Simulation summary

Formula  Space group  Case  Method  Remark  Result
Hf1 O9 Sr3 Ti2  #123  -1% biaxial strain parallel to (001)  SevenNet-l3i5 (machine-learned potential)  -  energy difference ΔE with respect to the unstrained lattice 3.001 meV per atom; average in-plane stress (tensile positive) -3.775 GPa
Ga3 In1 S2 Se2  #156  uniaxially strained by -1% along [11-20]  PET-OMAD-S+D3(BJ) (machine-learned potential)  -  energy difference ΔE with respect to the unstrained lattice 0.626 meV per atom; stress along the uniaxial loading direction (positive for tension) -0.880 GPa
ScPb2TaO6  Pmm2  -1% uniaxial strain along [100]  SevenNet-0 (machine-learned potential)  -  energy difference ΔE with respect to the unstrained lattice 0.700 meV per atom; stress along the uniaxial loading direction (positive for tension) -1.489 GPa
Mo1 S1 Se1  -  two-dimensional structure, uniaxial strain ε_yy = +2%, y in-plane and ⊥ shortest lattice vector  GFN1-xTB (tight binding)  -  energy difference ΔE with respect to the unstrained lattice 2.896 meV per atom; uniaxial stress as force per unit width (positive for tension) 1.423 N/m
Al1 Ga1 In1 P3  #156  -2% biaxial strain parallel to (0001)  GFN1-xTB (tight binding)  -  energy difference ΔE with respect to the unstrained lattice 8.585 meV per atom; average in-plane stress (tensile positive) -3.030 GPa
Hf1 N6 Nb5  #12  uniaxially strained by -2.4% along [100]  MACE-MPA-0 (machine-learned potential)  -  energy difference ΔE with respect to the unstrained lattice 4.371 meV per atom; stress along the uniaxial loading direction (positive for tension) -5.224 GPa
Ba1 O6 Sr1 Ti2  #225  biaxially strained by +2.4% in the (001) plane, cell otherwise fixed  rigid-ion Morse (force field)  -  energy difference ΔE with respect to the unstrained lattice 15.14 meV per atom; average in-plane stress (tensile positive) 7.594 GPa
Mg1 N2 Sn1  #156  -3% biaxial strain parallel to (0001)  r2SCAN+D3(BJ)  -  energy difference ΔE with respect to the unstrained lattice 24.14 meV per atom; average in-plane stress (tensile positive) -9.696 GPa
MnFe2Pd2Ni7  P4mm  +1% biaxial strain in the (001) plane  PET-OMat-S (machine-learned potential)  -  energy difference ΔE with respect to the unstrained lattice 1.504 meV per atom; average in-plane stress (tensile positive) 1.972 GPa
Ge2 Pb1 Si1  #25  +2.25% shear, axes [100] and [001]  MACE-MPA-0 (machine-learned potential)  -  energy difference ΔE with respect to the unstrained lattice 1.082 meV per atom; τ 0.581 GPa
Ba2 Ir1 O6 Ta1  #123  biaxially strained by +4.5% in the (001) plane, cell otherwise fixed  CHGNet 0.3.0 (machine-learned potential)  -  energy difference ΔE with respect to the unstrained lattice 55.63 meV per atom; average in-plane stress (tensile positive) 13.03 GPa
Al4 As3 B4 N4 P1  #187  +4.5% biaxial strain parallel to (0001)  PBE+D3(BJ)  doubtful  energy difference ΔE with respect to the unstrained lattice 92.48 meV per atom
BaHfSi3O9  P-6c2  +1.6% biaxial strain in the (0001) plane  PET-MAD-S 1.6 (machine-learned potential)  -  energy difference ΔE with respect to the unstrained lattice 3.747 meV per atom; average in-plane stress (tensile positive) 2.622 GPa
ordered Si0.375Ge0.625  #215  biaxially strained by +1% in the (001) plane, cell otherwise fixed  CHGNet 0.3.0 (machine-learned potential)  -  energy difference ΔE with respect to the unstrained lattice 1.456 meV per atom; average in-plane stress (tensile positive) 1.086 GPa
O3 Sr1 Ti1  #99  biaxially strained by +1.6% in the (001) plane, cell otherwise fixed  r²SCAN  -  energy difference ΔE with respect to the unstrained lattice 8.225 meV per atom; average in-plane stress (tensile positive) 6.604 GPa
ilmenite-type MgSnO3  #148  uniaxially strained by -0.75% along [0001]  rigid-ion Morse (force field)  -  energy difference ΔE with respect to the unstrained lattice 0.382 meV per atom; stress along the uniaxial loading direction (positive for tension) -1.444 GPa